DFT results

Al4TeSe2S in P3m1 by SevenNet-l3i5+D3(BJ) (machine-learned potential) => formation energy -0.59 eV per atom
Hf4C3N in R-3m by DFT (PBEsol) => formation energy -1.30 eV per atom